Calculated properties

ωB97M-V/C-PCM//B3LYP-D4 run on aqueous cleavage of the Si-N bond of Si(OSi(OH)3)(OH)2-NHSiH3 (a cluster model of nitride with silica on it) by HF with H3PO4, reactants plus 3 explicit H2O, preformed etchant complex conc. 1 M, associative mechanism (remark: this method missed its lab check; the change with temperature is unreliable; ωB97M-V's Si-N barriers are far below those from measured etch rates) finished: log10 of the Eyring rate constant per bond (s⁻¹) at 80 °C and 1 M preassociated etchant = 7.0, log10 of the Eyring rate constant per bond (s⁻¹) at 160 °C and 1 M preassociated etchant = 5.8
optB88-vdW on rev-vdW-DF2 geometries run on bare NiAl(110), ordered monolayer of the sulfonic acid C6H6O3S (R-SO3H → RSO3* + ½ H2, R = phenyl), 3.46 molecules per nm², 2 per cell (remark: not checked against measurements) finished: per-molecule reaction energy ΔEr (from the uncoated surface and gaseous reactant, ΔEr < 0 favorable) = -2.35 eV
B3LYP-D4/C-PCM run on the second transition state in the aqueous cleavage of the Si-Si bond of SiH(OH)-Si on an edge of a ten-atom cage cut from silicon and capped with H, as on a (100) face (a cluster model of silicon) by HF2⁻ with NH4⁺, 3 further explicit waters, etchant at 1 mol/L, its parts already together, associative path; at this point: Si-Si breaks finished: internuclear distance of the scissile Si–Si bond to the leaving group = 3.615 Å, imaginary frequency magnitude = 49 cm-1
r2SCAN+rVV10//rev-vdW-DF2 run on RhCl(CO)2(ads) → RhCl(CO)(ads) + CO(ads) on RhAl(110) (Al/Rh termination, Al precoverage 15.8 nm⁻²), cell cross-section 1.01 nm^2 (remark: the same calculation in rev-vdW-DF2 missed its lab check on clean surfaces' barriers; the barrier may be far too high, as the path may not begin at the reactant's lowest pose; the saddle has no imaginary mode on a rigid slab; the surface itself rearranges; the clean surface's value is doubtful) finished: transition-state energy relative to that on the clean surface, both referenced to the gas phase = -0.05 eV
r2SCAN ΔSCF run on 4H-SiC, phosphorus substitutional on carbon next to an aluminum substitutional on silicon, 4H polytype, charge 0, on the C site with 4 Si at 1.89 Å and the Si site with 4 C at 1.88 to 1.89 Å, atom: P with 3 Si at 2.13 Å and 1 Al at 2.23 Å, part of the defect (remark: such values missed their lab check, which had only other elements) finished: ΔEB(P 2p) relative to P_Si (q = +1) = -3.92 eV, initial-state P 2p binding-energy shift with respect to the P_Si defect with charge +1 = -3.87 eV, final-state relaxation contribution to the P 2p BE shift (reference: P on the Si sublattice at charge +1) = -0.05 eV
rev-vdW-DF2 run on NH3 adsorbed on the (111) surface of Ir precovered with 2.5 Me-amd per nm², 1.61 nm² cell, Me-amd: N,N'-dimethylacetamidinate (remark: this method missed its lab check on clean surfaces; the clean surface's cell may differ in width) finished: change in adsorption energy relative to the clean surface (positive = weaker binding) = 0.49 eV
BEEF-vdW on rev-vdW-DF2 geometries run on bare ZrN(100), ordered monolayer of the thiol C4H10S (R-SH → RS* + ½ H2, R = butyl), 4.77 molecules per nm², 1 per cell (remark: not checked against measurements) finished: per-molecule reaction energy ΔEr (from the uncoated surface and gaseous reactant, ΔEr < 0 favorable) = -1.86 eV, φ (uncoated substrate) = 2.72 eV
harmonic transition-state theory on optB88-vdW//rev-vdW-DF2 run on the reaction AlH(CH3)* → Al(CH3)* + H* on Al/Cu-terminated η2-CuAl(001) (axes b < c < a) (remark: the same calculation in rev-vdW-DF2 missed its lab check on barriers) finished: base-10 logarithm of the forward reaction rate constant in s⁻¹ at 200 °C = 4.7, base-10 logarithm of the forward reaction rate constant in s⁻¹ at 300 °C = 6.3, base-10 logarithm of the forward reaction rate constant in s⁻¹ at 400 °C = 7.4, log10 of the backward rate constant in site⁻¹ s⁻¹ at 300 °C and unit coverages = 8.4
r2SCAN run on interstitial H in amorphous Sn-Zn oxide (Sn:Zn = 2:1), charge -1, as a hydroxyl whose O is bonded to Zn at 1.98 Å, Sn at 2.05 Å, with the next O 1.5 Å from H (remark: a learned potential made the glass; this method's wavenumbers just missed their lab check) finished: harmonic O–H bond-stretching wavenumber = 2590 cm-1, R_O-H = 1.022 Å, Bader atomic charge of H = 0.63 e
HSE06-D3(BJ)//r2SCAN+rVV10 with a ωB97M-V cluster correction run on α-cristobalite SiO2(101) with a single-silanol density of 4.9 nm⁻², reaction O-H* + Si(OMe)4 + MeNH2 → O-Si(OMe)3* + MeOH + MeNH2 (first ligand exchange), slab area 1.63 nm² per cell (remark: not checked against measurements) finished: ΔE_coads, both molecules before reaction, negative if bound = -1.86 eV, net energy change from isolated reactants to isolated products = -0.81 eV, energy of the adsorbed products relative to the separated reactants, prior to desorption = -2.22 eV, E_des (both gaseous products) = 1.42 eV
r2SCAN+rVV10 run on (2×1) phase of Cl-covered Ge(001), neutral S atom on Ge's site, periodic surface cell, 1.28 nm² (remark: this method missed its lab check; includes a rearrangement of the surface) finished: ΔE_seg (L9 → L3, trough site between dimer rows), <0 favourable = -0.25 eV, third-layer segregation energy under a dimer row, referenced to the ninth layer, negative if favourable = -0.84 eV
PBEsol run on BaTiO3–CaTiO3 perovskite superlattice with (111) orientation, alternating 1 and 1 cation layers, stress-free, SG R3 (No. 146), pseudocubic a ≤ b ≤ c (remark: not checked against measurements) finished: lattice parameter a = 3.922 Å, cell length b = 3.922 Å, unit-cell edge length c = 3.922 Å, volume per formula unit = 60.30 Å³, average bond angle at the anions bridging octahedra = 164.2 °, max. cell-angle deviation from 90° = 0.4 °
r2SCAN on HSE06 geometries run on β-Ga2O3 (C2/m, monoclinic), calcium substitutional on gallium next to an aluminum substitutional on gallium, charge +1, spin 1, on the Ga site with 6 O at a mean 2.00 Å and the Ga site with 6 O at a mean 2.00 Å, about C1 symmetry, nucleus: O with 2 Ga at 1.90 to 2.07 Å and 1 Ca at 2.31 Å, with the most spin (remark: in a test radical the isotropic part was over 25% off the all-electron value) finished: ¹⁷O isotropic hyperfine coupling constant = -46.0 MHz, uniaxial hyperfine constant b of the oxygen-17 nucleus (A∥ = a + 2b) = -54.2 MHz
HSE06 on r2SCAN geometries run on a-Ga-Zn-O (cation ratio Ga:Zn = 5:1), O atom (bonded to 3 Ga; 2.61 Å from the defect) (the lower in coupling of 2 such) at an O vacancy holding two H (charge +2; as one H on metal and a hydroxyl; the missing O was bonded to 3 Ga; nearest metals Ga at 1.9 Å, Ga at 2.0 Å, Ga at 2.1 Å, Zn at 3.0 Å and Ga at 3.1 Å) (remark: such values missed their lab check; a learned potential made the glass) finished: ¹⁷O quadrupolar coupling constant C_Q = 5.12 MHz
RPBE on rescaled r2SCAN geometries run on MoSi2 (I4/mmm, tetragonal), cleavage through a sheet of N on Si sites in the (001) plane, C11b structure, 2.44 N per nm² or 1 per 4 primitive cells of the plane, charge-neutral cell, cleaved between atomic planes 1.33 Å apart, Si-terminated on both sides (remark: not checked against measurements) finished: change in relaxed work of separation per N atom (bulk-to-surface segregation energy, negative if embrittling) = -2.45 eV, relative change in relaxed cleavage energy compared with the pristine crystal = -21.6 %, relaxed work of separation W_sep (both surfaces combined) = 3.41 J m⁻²
PBEsol run on Cu (Fm-3m, cubic), adsorbed atomic I on the (111) surface, bulk-terminated stepped (332) surface, B-type close-packed step with a triangular microfacet, 11.7 Å terraces, I at the step, one per 7.6 Å of step length, coordinated to 1 Cu of the step edge and 1 of the terrace finished: height h above the ideal (unrelaxed) step edge = 0.54 Å, in-plane offset Δx from the unrelaxed step edge in the step-down direction = 2.38 Å, nearest I–Cu separation = 2.53 Å
RPBE//rev-vdW-DF2 run on reaction HfH(cyclo[CCHCHCHCH])CpCl* → Hf(cyclo[CCHCHCHCH])CpCl* + H* on Hf/N-terminated HfN(100) finished: Ea from the adsorbed reactant = 0.69 eV
HSE06 on r2SCAN geometries run on a-In-Zn-O (cation ratio In:Zn = 1:5), O atom (bonded to 4 Zn; 2.75 Å from the defect) at an O vacancy with one H 2.7 Å away (charge -1; as H on metal; the missing O was bonded to 4 Zn; the metals nearest to the vacant site are Zn at 1.6 Å, Zn at 1.7 Å, Zn at 1.7 Å, Zn at 2.8 Å and Zn at 3.1 Å) (remark: such values missed their lab check; a learned potential made the glass; metals trap two of the electrons, and in HSE06 such forms are almost never as stable as charge +1; the sign means little, as η is near 1) finished: ¹⁷O quadrupolar coupling constant C_Q = 1.03 MHz
r2SCAN+rVV10 run on zb-Al0.67Sc0.33N:Zn,Hf with Zn on 2.08% and Hf on 2.08% of cation sites, cell and ions relaxed to zero stress, single Al30Sc16HfZnN48 SQS cell finished: average Bader charge per Al atom = 2.48 e, average Bader charge per Sc atom = 1.86 e, average Bader charge per Zn atom = 1.04 e, average Bader charge per Hf atom = 2.29 e, average Bader charge per N atom = -2.24 e
r2SCAN ΔSCF run on amorphous SiO2 sandwiched between W(110) electrodes with 1.8 additional O atoms/nm², Si atom (bonded to 3 O at 1.65 to 1.70 Å and 2 W at 2.61 to 3.08 Å; 1.1 Å from the defect's centre; 2.4 Å into the amorphous SiO2 from the electrode's outer plane) at an O vacancy (1.7 Å into the amorphous SiO2 from the electrode's outer plane) in a stack (remark: atoms' shifts narrowly missed their lab check; one small model of the interface; the stack has a lower, rebuilt form; the shift's zero is unsure by a few tenths of an eV; the frozen core made Si's shifts 12% too large in test molecules) finished: Si 2p binding energy shift with respect to the average in defect-free amorphous SiO2 at 3–5.5 Å from the metal = -1.50 eV
r2SCAN molecular dynamics run on initially bare Si(100), with buckled dimers (p(2×2)), after adding 10.2 Cl per nm², one impact of a neutral 50 eV Ar atom, incident along the normal, aimed at a point 0.1 Å from the middle of the widest gap between the top atoms, on a line that passes 0.29 Å from Cl 1.1 Å below the top and 0.60 Å from Si 3.0 Å below the top, slab at 0 K, depths below the host's highest atom, negative above it (remark: one trajectory, not a mean) finished: potential energy change ΔV at 35.3 fs along the trajectory = 4.12 eV, potential energy change ΔV at 52.4 fs along the trajectory = 15.80 eV, potential energy change ΔV at 123.2 fs along the trajectory = 28.13 eV, potential energy change ΔV at 206.6 fs along the trajectory = 25.15 eV, potential energy change ΔV at 290.3 fs along the trajectory = 21.84 eV, potential energy change ΔV at 374.3 fs along the trajectory = 20.20 eV
RPBE on r2SCAN geometries run on WC (P-6m2, hexagonal), zirconium diffusion via vacancies, on the W sublattice, in a pair with one W vacancy (remark: not checked against measurements; may not be converged with the cell's size) finished: binding energy of the solute–vacancy pair (positive values mean binding) = 0.65 eV
HSE06 ΔSCF run on SiO2 on Si(110), O atom (bonded to 1 Si at 1.60 Å and 1 Sb at 1.94 Å with an angle of 149°; bonded to the added Sb; 1.9 Å into the amorphous SiO2 from the interface) at a Si dangling bond (backed by two O and one Si) with Sb in place of the Si (charge 0; 1.7 Å into the amorphous SiO2 from the interface) in a stack (remark: atoms' shifts narrowly missed their lab check; one small model of the interface) finished: EB − ⟨EB⟩ for O 1s (average taken inside the amorphous SiO2 without the defect) = -1.67 eV
PBEsol run on hydroxylated α-Al2O3(0001) (15.3 bridging OH/nm²), band of the Al-O stretch of OH bonded to two Al (one mode per cell) at the reacting site after the step O-SiMe3* + AlMe3 → O-AlMe2* + SiMe4 (earlier: SiMe3(NMe2) binds at O-H and loses NMe2 as HNMe2), supercell cross-section 1.4 nm² (remark: not checked against measurements; the product may have lower forms; less sure, as it couples to atoms that were held; rough, from few k-points) finished: infrared intensity per cell, sum of the two in-plane polarizations = 400 km/mol